Measurements on In (I4/mmm) find a shear modulus of 3.68 GPa (A6), a Young's modulus of 10.7 GPa (tetragonal), a C11 of 44.4 GPa (tetragonal, single crystal, 300 K, adiabatic), a C12 of 40.06 GPa (tetragonal, single crystal, 300 K, adiabatic) and a C13 of 41.2 GPa (tetragonal, single crystal). WC gives In (I4/mmm) a density of electronic states g(E) within roughly 0.2 eV on either side of the Fermi level of 0.470 states/eV per atom, a G_Hill of 3.19 GPa, a Hill Young's modulus EH of 9.34 GPa, an elastic stiffness constant C11 of 43.09 GPa, an elastic stiffness constant C12 of 42.56 GPa and an elastic stiffness constant C13 of 42.51 GPa. revPBE predicts that Sc2AlN3 (Cm) has a hole eff. mass (directional harmonic avg.) of 0.436 m0. PBE+D3(BJ) gives ZrPtP2F2 (Pm) a mean atomic volume of 18.0 Å3/atom. PET-OMat-S (machine-learned potential) predicts that alpha-NaAlO2 (R-3m) (+1.2% biaxial strain in the (0001) plane) has an E_strained − E_unstrained of 3.320 meV/atom and an average in-plane normal stress (+ tensile, − compressive) of 4.444 GPa. HSE06 predicts that ordered W0.5Mo0.5O2 (P-6m2) has a theoretical Eg^dir of 2.030 eV. PBEsol gives Cs2IBr (Fm-3m) an electron effective mass of 0.29 m0. r2SCAN predicts that SrPbTi2O6 (P4/mmm) (+0.75% biaxial strain in the (001) plane) has a length of lattice vector a of 3.955 Å, a lattice parameter c of 7.817 Å, a mass per unit volume of 6.608 g/cm3, a nearest-neighbor distance averaged over all atoms of 2.126 Å, a minimum first-shell coordination distance d_min of Sr of 2.755 Å and a longest Sr bond length in the first coordination shell of 2.797 Å. PBE0@PBE gives Ge4SSe2Te (Pm) a theoretical energy band gap of 1.77 eV. LDA gives scandium orthotantalate (I-4m2) an enthalpy of formation of -3.56 eV per atom. rSCAN predicts that Ga2B2N3As (Pmm2) has a density of electronic states g(E) within roughly 0.2 eV on either side of the Fermi level of 0.154 states/eV per atom. SevenNet-0 (machine-learned potential) gives BaPbF2I2 (R-3m) an elastic stiffness constant C44 of 3.98 GPa. PBEsol gives tricadmium tellurate (P2_1/c) (+2% biaxial strain in the (001) plane, other dimensions held) a nearest-neighbor distance averaged over all atoms of 2.055 Å, a minimum first-shell coordination distance d_min of O of 1.953 Å and a longest O bond length in the first coordination shell of 1.977 Å. PBE gives Cu2NBr (C2) a lowest q = 0 optical phonon frequency ν_opt (minus sign if imaginary) of 60.76 cm-1. r2SCAN gives NbW (P4/nmm) a length of lattice vector a of 3.218 Å, a lattice parameter c of 13.02 Å, a mass per unit volume of 13.64 g/cm3 and a nearest-neighbor distance averaged over all atoms of 2.782 Å. PBE predicts that MoGeSi (I4mm) (+2% biaxial strain in the (001) plane) has a mean atomic volume of 15.0 Å3/atom. revPBE gives a free-standing 2D crystal of SnSb2S2Te2 (+1% biaxial strain in its plane) (remark: doubtful) an EA of 4.82 eV.